Computed values

| formula | space group | functional | remark | energy of mixing from CaBi2O6 and CdBi2O6 in the Pmn21 structure [meV/atom] |
|---|---|---|---|---|
| Bi4CdCaO12 | Pm | AM05 | doubtful: it includes the strain energy of another functional's geometry | -0.148 |